Computed values

cubic LuGe₂TaO₆ (Fm-3m, no. 225); DFT-LDA; formation energy -2.31 eV/atom